DFT results

NbVO5 [P4] / DFT (r2SCAN) / largest coupling of a longitudinal thickness vibration: 41.2 % / largest longitudinal piezoelectric strain coefficient: 22.9 pC/N / largest longitudinal piezoelectric stress coefficient: 2.21 C/m² / largest transverse coefficient e31,f of a clamped film: 0.56 C/m² / largest longitudinal piezoelectric voltage coefficient: 190.2 mV m/N / hydrostatic piezoelectric coefficient: 15.5 pC/N
zinc-blende MgSe [F-43m] / r2SCAN+rVV10 / largest coupling of a longitudinal thickness vibration: 1.6 % / largest longitudinal piezoelectric strain coefficient: 5.5 pC/N / largest longitudinal piezoelectric stress coefficient: 0.28 C/m² / largest transverse coefficient e31,f of a clamped film: 0.25 C/m² / largest longitudinal piezoelectric voltage coefficient: 90.1 mV m/N / largest harvesting figure e31,f²/ε: 1.1 GPa